Calculated properties

Formula  Space group  Case  Method  Result
Ti5Ir6Al  Immm  -  DFT (PBEsol)  frequency of the lowest Γ-point optical mode (negative values denote imaginary frequencies) 70.02 cm^-1
Zr3Pd4Sb2As2  I-42m  -  MACE-MPA-0 (machine-learned potential)  frequency of the lowest Γ-point optical mode (negative values denote imaginary frequencies) 61.30 cm^-1
Ni11Si5  Pm-3m  -  MACE-MPA-0 (machine-learned potential)  frequency of the lowest Γ-point optical mode (negative values denote imaginary frequencies) -65.97 cm^-1
C4H16Cl4FeN2  P21/c  at 1.5 GPa  rVV10  frequency of the lowest Γ-point optical mode (negative values denote imaginary frequencies) 36.20 cm^-1
In6NP4As  P3m1  -  GFN1-xTB (tight binding)  frequency of the lowest Γ-point optical mode (negative values denote imaginary frequencies) 22.43 cm^-1
SnGe5S3Te3  Cm  -  PET-OMat-S (machine-learned potential)  frequency of the lowest Γ-point optical mode (negative values denote imaginary frequencies) 38.06 cm^-1
SrCaRu2O6  C2/m  -  DFT (PBEsol)  frequency of the lowest Γ-point optical mode (negative values denote imaginary frequencies) 69.08 cm^-1
C7H5IO2  P21  -  rVV10  frequency of the lowest Γ-point optical mode (negative values denote imaginary frequencies) 27.45 cm^-1
Hf2ZrPd4Ge2Si2  Immm  -  PET-OMat-S (machine-learned potential)  frequency of the lowest Γ-point optical mode (negative values denote imaginary frequencies) 73.24 cm^-1
K2SrSb2O7  I4/mmm  -  optB88-vdW  frequency of the lowest Γ-point optical mode (negative values denote imaginary frequencies) 92.33 cm^-1
Sc2TiPd  P4/mmm  -  MACE-MPA-0 (machine-learned potential)  frequency of the lowest Γ-point optical mode (negative values denote imaginary frequencies) 110.7 cm^-1
PdCu2Si  I-4m2  -  PET-OMat-S (machine-learned potential)  frequency of the lowest Γ-point optical mode (negative values denote imaginary frequencies) 66.38 cm^-1
C48H20Cl4  P-1  -  rVV10  frequency of the lowest Γ-point optical mode (negative values denote imaginary frequencies) 23.71 cm^-1
Ti4Ru  R-3m  -  DFT (PBEsol)  frequency of the lowest Γ-point optical mode (negative values denote imaginary frequencies) 164.1 cm^-1; R(589 nm) 58.25 %; n(589 nm) 3.992; absorption index k at 589 nm 3.651; n(193 nm) 0.847; absorption index k at 193 nm 2.368
HfIr5Al4  P4/mmm  -  DFT (PBEsol)  frequency of the lowest Γ-point optical mode (negative values denote imaginary frequencies) 55.09 cm^-1
HfNiSi2  Cmcm  -  DFT (PBEsol)  frequency of the lowest Γ-point optical mode (negative values denote imaginary frequencies) 93.56 cm^-1